Q: What does optB86b-vdW give for a wolframite-type gallium orthotantalate(001) slab (12.4 Å film)?
A: The electron affinity is 4.04 eV.

Q: What does r²SCAN give for a MnHfF6(10-10) slab in R-3 (6.7 Å film)?
A: The electron affinity is 3.12 eV.

Task: estimate the r²SCAN result for a sheet of SnZnTe2 in P63mc (1 layer) (remark: doubtful).
Answer: electron affinity 4.72 eV

Task: estimate the HSE06 result for a Sr4BiBr5(100) slab in C2/m (9.2 Å film).
Answer: electron affinity 1.66 eV

Task: estimate the r²SCAN result for a Cd3HgTe4(11-20) slab in P3m1 (4.6 Å film).
Answer: electron affinity 3.28 eV

Task: estimate the mTASK result for V(S)^0 (next to 1 Hf and 2 Zr) in a sheet of HfZr2S3Se3 (27-atom cell) (remark: doubtful).
Answer: electron affinity 4.32 eV

Task: estimate the N12-SX result for a cadmium polonide(110) slab in F-43m (7.1 Å film).
Answer: electron affinity 3.52 eV

Q: What does GGA-PBEsol give for an In2SeS(110) slab in Pmn21 (11.4 Å film)?
A: The electron affinity is 4.77 eV.

Q: What does GAM give for a K2TeBr4I2(001) slab in C2/m (12.9 Å film)?
A: The electron affinity is 3.77 eV.

Q: What does GGA-PBEsol give for a MgZnSSe(10-10) slab in P63mc (10.4 Å film)?
A: The electron affinity is 3.86 eV.

Task: estimate the GGA-PBEsol result for a double perovskite MgNd2TiO6(010) slab (5.6 Å film).
Answer: electron affinity 3.46 eV

Task: estimate the LDA result for a Ge3Si(010) slab in Pmc21 (20.6 Å film, hydrogen-capped).
Answer: electron affinity 3.92 eV

Task: estimate the HSE06 result for a KCaSbI6(11-20) slab in P312 (7.8 Å film).
Answer: electron affinity 3.67 eV

Task: estimate the LDA result for the (100) surface of Cs2GeI4 in I4/mmm (11.6 Å film).
Answer: electron affinity 3.71 eV

Task: estimate the LDA result for a freestanding sheet of SnSeS.
Answer: electron affinity 5.51 eV

Task: estimate the vdW-DF3-opt2 result for a thin film exposing the (100) face of Zn2Ge3O8 (about 10 Å thick (on the ordered crystal's own axes)).
Answer: electron affinity 4.35 eV

Q: What does vdW-DF-cx give for a NaAg4Cl5(100) slab in I4/mmm (5.8 Å film) (remark: doubtful: the cells may differ in a second way, such as a distortion that only some of them made, so their differences needn't come from the stated change)?
A: The electron affinity is 3.94 eV.

Task: estimate the HSE06 result for a MgBeSe2(010) slab in Cm (9.6 Å film).
Answer: electron affinity 2.95 eV

Task: estimate the r²SCAN+D3(BJ)-ATM result for a freestanding sheet of zirconium fluoride in Ccce (3 layers).
Answer: electron affinity 4.07 eV

Task: estimate the HSE06 result for a (10-10) slab of hexagonal cesium trichlorovanadate(II) (12.4 Å film) (remark: not the ground state).
Answer: electron affinity 0.84 eV

Task: estimate the LDA result for the (110) surface of LaOH in F-43m (9.9 Å film).
Answer: electron affinity 1.63 eV

Task: estimate the MGGAC result for a RbO4Br(100) slab in Pnma (14.1 Å film).
Answer: electron affinity 2.60 eV

Q: What does TM give for a freestanding sheet of niobium oxydibromide in P-1 (2 layers)?
A: The electron affinity is 4.82 eV.

Q: What does rVV10 give for a sheet of V2Sn3S10 in C2/m (2 layers)?
A: The electron affinity is 6.18 eV.

Q: What does r²SCAN give for a CsRbH2Cl4(100) slab in I422 (7.2 Å film)?
A: The electron affinity is 1.24 eV.

Task: estimate the GGA-PBEsol result for a MgY2Te4(001) slab in C2/m (13.1 Å film).
Answer: electron affinity 4.42 eV

Task: estimate the GGA-PBEsol result for an aluminium tetraoxycarbide(110) slab in Cmc21 (9.6 Å film).
Answer: electron affinity 4.13 eV

Task: estimate the GAM result for a Cs2Pb2STe2(010) slab in C2/m (5.2 Å film).
Answer: electron affinity 1.84 eV

Task: estimate the PBEsol+D3(BJ) result for the (010) surface of K2SrZn2S4 in C2/m (4.0 Å film).
Answer: electron affinity 1.33 eV

Task: estimate the TASK result for the (110) surface of CrTi2Te4 in C2/m (3.6 Å film).
Answer: electron affinity 4.76 eV

Q: What does EV93 give for an ErTlSe2(11-20) slab in R-3m (4.1 Å film)?
A: The electron affinity is 4.69 eV.

Q: What does HISS give for a Sn6SSe5(010) slab in C2/m (12.6 Å film)?
A: The electron affinity is 3.73 eV.